Calculated properties

When ScTi₂NiCu₂Al₃ (Amm2) is calculated with r2SCAN, the Vzz at the Cu nucleus is -2.61 ×10²¹ V/m², the EFG asymmetry (Cu) is 0.50, the modulus of the copper nuclear quadrupole coupling e²Qq/h is 13.9 MHz and the highest NQR transition frequency for Cu is 7.23 MHz. We ran r2SCAN+U on ZnSc₂VO₆ (P1) and found that its Vzz at the Zn nucleus is 6.16 ×10²¹ V/m², its EFG asymmetry (Zn) is 0.04, its modulus of the zinc nuclear quadrupole coupling e²Qq/h is 18.2 MHz, its highest NQR transition frequency for Zn is 5.45 MHz, its Vzz at the V nucleus is 6.27 ×10²¹ V/m² and its EFG asymmetry (V) is 0.24.